Calculations on TaNb₁₄Mo in P4/mmm, tetragonal with DFT-r2SCAN yield a free-carrier plasma frequency of 7.58 eV, a vF,rms of 5.45 ×10⁵ m/s, a ρλ of 5.07 ×10⁻¹⁶ Ω m², a lowest free-carrier plasma energy of 7.54 eV, a Drude plasma energy (maximum over directions) of 7.59 eV and a resistivity × MFP along the best axis of 5.05 ×10⁻¹⁶ Ω m². Calculations on Cs₂TlFeO₄ in I4̄, tetragonal with r²SCAN+U yield an E_hull of 35 meV per atom, a D_calc of 6.03 g/cc and a DFT+SOC formation energy of -1.422 eV atom⁻¹. With DFT-r2SCAN, we obtain for Fe₃Rh in Fm3̄m, cubic a λ at the reflectance dip of 410 nm and a reflectance at the dip minimum of 50 %. With DFT-r2SCAN, we obtain for Hf₂Ti₃Sb₂ in C2/m, monoclinic a ρλ along the worst axis of 55.9 ×10⁻¹⁶ Ω m². With DFT-r2SCAN, we obtain for Ca₂SnGe₂ in P4/mbm, tetragonal a λ at the reflectance dip of 400 nm and a reflectance at the dip minimum of 43 %. With DFT-r2SCAN, we obtain for Sc₃RhPdGa₃Ge in P6̄, hexagonal a ρλ along the worst axis of 32.1 ×10⁻¹⁶ Ω m². With DFT-r2SCAN, we obtain for NiSnGe in Pnma, orthorhombic a Ge 4s orbital occupancy per atom of 1.5, a germanium 4s band centre (filled states only, Fermi level at zero) of -8.69 eV, a Ge 4p orbital occupancy per atom of 2.7 and a germanium 4p band centre (filled states only, Fermi level at zero) of -4.03 eV. Calculations on La₂Rh₂Ir₅ in R3̄m, rhombohedral with DFT-r2SCAN yield a CIELAB lightness L* of 85, a CIELAB a* (+ red, − green) of -1, a CIELAB b* of 4 and a C* of 5. With DFT-r2SCAN, we obtain for Ca3AuSn2 in P4/mmm an unscreened Drude plasma energy of 5.49 eV, a minimum unscreened plasma energy over polarizations of 3.07 eV, a lowest plasmon energy of 11.94 eV, a −ε1/ε2 at 633 nm of 0.72, a solar absorptance of an opaque sample of 32 % and a T_vis of a 10 nm film of 40 %. With DFT-r2SCAN, we obtain for Ti5NbBi2 in P-4m2 (remark: metallic, and in good metals electrons carry most of the heat) a ratio of bulk to shear moduli (K/G) of 2.26, a longitudinal wave velocity of 4.71 km s⁻¹, a transverse wave speed cT of 2.49 km s⁻¹, a Debye sound velocity vD of 2.78 km s⁻¹, a TD of 311 K and a minimal lattice thermal conductivity (k_min) of 0.76 W/(m K). With DFT-r2SCAN, we obtain for ScZr₂SnC in P4/mmm, tetragonal an unscreened Drude plasma energy of 3.58 eV, a minimum unscreened plasma energy over polarizations of 3.47 eV, a lowest plasmon energy of 16.72 eV, a solar absorptance of an opaque sample of 51 %, a T_vis of a 10 nm film of 29 % and a spectral extent of optical hyperbolicity of 0.00 eV. Calculations on K₂LiCu₃F₁₂ in C2, monoclinic with DFT-r2SCAN yield a conduction-band effective mass at 17° from the normal to the (001) plane of 6.5 m_e and a me* along b of 23 m_e. With r²SCAN+rVV10, we obtain for C₂₀H₂₀AsF₆O₄S₁₂ in P1̄, triclinic a C 2p partial density of states at the Fermi level per eV per C atom of 0.085, a H 1s partial density of states at the Fermi level per eV per H atom of 0.002, an As 4s partial density of states at the Fermi level per eV per As atom of 0.00, an As 4p partial density of states at the Fermi level per eV per As atom of 0.00, an O 2p partial density of states at the Fermi level per eV per O atom of 0.005 and a S 3p partial density of states at the Fermi level per eV per S atom of 0.26. Calculations on Y₂RuIrGa₄ in Amm2, orthorhombic with DFT-r2SCAN yield a CIELAB lightness L* of 77, a CIELAB a* (+ red, − green) of -2, a CIELAB b* of 6 and a C* of 6. With DFT-r2SCAN, we obtain for Zr2Pt4Al3 in Cmce an average Bader charge of Zr of 1.80 e, an average Bader charge of Pt of -2.40 e and an average Bader charge of Al of 2.01 e. Calculations on CsGdZnS₃ in Cmcm, orthorhombic with r²SCAN+rVV10 yield a zinc 3d band centre (filled states only, valence band top at zero) of -6.04 eV, a S 3p orbital occupancy per atom of 5.0 and a sulfur 3p band centre (filled states only, valence band top at zero) of -1.61 eV. With DFT-r2SCAN, we obtain for TaCuAl₂ in P4/mmm, tetragonal a bulk modulus K of 155 GPa. With r²SCAN+rVV10, we obtain for Ba₂ScInTe₅ in Cmc2₁, orthorhombic a hole effective mass along the b axis of 0.62 m_e, an effective hole mass along the crystallographic c axis of 1.5 m_e and an a-axis hole effective mass of 1.6 m_e. With r²SCAN+rVV10 shifted to the HSE06 gap, we obtain for C₄H₁₂F₂Ga₂N₂O₈P₂ in P1̄, triclinic a n(589 nm) at 29° from the b axis of 1.62, a n(589 nm) at 7° from c of 1.62 and an index of refraction at 589 nm along a principal axis tilted 25° from a of 1.63. Calculations on La₃Ga₂Si₄ in C2/m, monoclinic with DFT-r2SCAN (remark: metallic, and in good metals electrons carry most of the heat) yield a ratio of bulk to shear moduli (K/G) of 1.71, a longitudinal wave velocity of 4.99 km s⁻¹, a transverse wave speed cT of 2.86 km s⁻¹, a Debye sound velocity vD of 3.18 km s⁻¹, a TD of 336 K and a minimal lattice thermal conductivity (k_min) of 0.75 W/(m K). Calculations on Cs₃NbPoS₃ in R3m, rhombohedral with r²SCAN+rVV10 yield an average electron effective mass of 1.40 m_e. With DFT-r2SCAN, we obtain for SrFe₅P₃ in Cmcm, orthorhombic a magnetization M of 0.0 μB per atom. With DFT-r2SCAN, we obtain for Ba2CrO5 in C2/m a conduction-band effective mass at 2° from the c axis of 6.2 m_e, a me* along b of 15 m_e and an electron effective mass at 2° from the normal to the bc plane of 18 m_e. With DFT-r2SCAN, we obtain for Sc₈Ga₂Al in Immm, orthorhombic a logarithmic derivative of the magnetic moment with respect to volume of 0.25 and a bulk modulus of 67.3 GPa.